According to DFT-r2SCAN, Cu3 Ni1 Ru2 W2 (Fmmm) has a formation energy of 0.23 eV/atom.
At the DFT (LDA) level, the (10-11) face of Ba1 Ga2 Ge2 (P-3m1) (10.0 Å film) shows a surface energy of 0.52 J/m2.
At the DFT-PBEsol level, neutral gallium on the ruthenium site in Ga3 Mg2 Ru1 (R-3m) (24-atom cell) shows a density of states within about 0.4 eV of the Fermi level of 0.345 states/eV per atom.
According to mBEEF, Hf2 Mo1 Ru1 (P4/mmm) (remark: doubtful: it includes the strain energy of another functional's geometry) has a formation energy of -0.45 eV/atom.
According to optB86b-vdW, Be1 Hg2 Pb1 S4 (P-42m) has an onset of strong absorption (10 per μm) of 1.534 eV, a reflectance at 589 nm of 33.73 %, a refractive index at 589 nm of 3.616, an extinction coefficient at 589 nm of 0.720, a refractive index at 193 nm of 1.703 and an extinction coefficient at 193 nm of 1.618.
At the HLE16 level, carbon substituting for arsenic in As1 Ca1 N1 Sr2 (Imma) (1 in 6) shows a calculated widest gap near the Fermi level of 0.823 eV and a calculated gap between filled and empty levels of 0.823 eV.
At the SevenNet-0 (machine-learned potential) level, ScUCo3Ge (P63mc) shows a formation energy of -0.43 eV/atom.
Measurements on undoped CdP2 (phase not stated) find a band gap of 2.02 eV. At the DFT-PBEsol level, Au substituting for Cd in CdP2 (Pna21) (12.5% Au) shows a calculated widest gap near the Fermi level of 1.230 eV and a calculated gap between filled and empty levels of 0.000 eV.
According to HSEsol, Ba3SrTa2O9 (P63/m) has a calculated widest gap near the Fermi level of 5.581 eV and a calculated gap between filled and empty levels of 5.581 eV.
According to DFT-HSE06, ZrSiSe4 (I41/a) has a calculated band gap of 0.45 eV.
At the DFT-PBEsol level, W substituting for Sc in ScZrRh2 (P4/mmm) (1 in 8) shows a density of states within about 0.4 eV of the Fermi level of 0.675 states/eV per atom.
At the DFT-r2SCAN level, the (100) face of Cu1 Ga3 Ir4 (I4/mmm) (6.4 Å film) shows a work function of 5.01 eV.
At the DFT-PBEsol level, Ca1 Nb1 O8 V1 Zr1 (I-4m2) shows a formation energy of -2.93 eV/atom.
According to HISS, Be6 Mn8 O24 S1 Se1 Si6 (P23) (remark: not the ground state) has a shear modulus (Hill average) of 50.63 GPa, a Young's modulus (Hill average) of 134.2 GPa, a highest zone-centre vibration of the computed cell of 1050 cm⁻¹, a largest spin moment on one atom of 4.369 μB, an energy of mixing from Be3Mn4Si3O12S and Be3Mn4Si3O12Se in the P-43n structure of 0.722 meV/atom and a Poisson's ratio (Hill average) of 0.326.
At the DFT-HSE06 level, the (110) face of Co1 Ni3 Sc4 (P4/mmm) (11.0 Å film) (remark: doubtful: it includes the strain energy of another functional's geometry) shows a surface energy of 1.54 J/m2.
At the DFT-PBEsol level, lead substituting for yttrium (site 2 of 3) in B-type Y2O3 (1 in 12) shows a substitution energy of 7.42 eV.
At the DFT-PBEsol level, Si substituting for Ga (site 2 of 3) in In3Ga3PAs5 (Cm) (1 in 9) (remark: doubtful) shows a substitution energy of 0.88 eV.
At the r²SCAN+D3(BJ)-ATM level, Ba2 Cd1 O6 Te1 (Fm-3m) shows a formation energy of -2.22 eV/atom.
At the DFT-HSE06 level, Ga1 O3 Si1 (P-31m) shows a formation energy of -2.40 eV/atom.
At the DFT-PBEsol level, La3Li3Bi3Sb (Cc) shows a calculated band gap of 0.34 eV.
According to DFT-PBEsol, the (010) face of Ca2 Cu1 Ge2 (C2/m) (4.3 Å film) has a mean distance to the nearest neighbour of 2.597 Å, a distance between the film's outermost nuclei of 2.675 Å and a shortest distance between two atoms of 2.422 Å.
According to PET-OMat-S (machine-learned potential), Al1 Ni6 Tl3 Y2 (C2/m) has a volume of 17.4 Å³/atom.
At the DFT-r2SCAN level, Cu5 Ni2 Pt1 (I4/mmm) shows a formation energy of -0.03 eV/atom.
According to DFT-HSE06, the (10-10) face of δ-Pd2Al3 (P-3m1) (18.2 Å film) has a density of states within about 0.2 eV of the Fermi level of 0.222 states/eV per atom.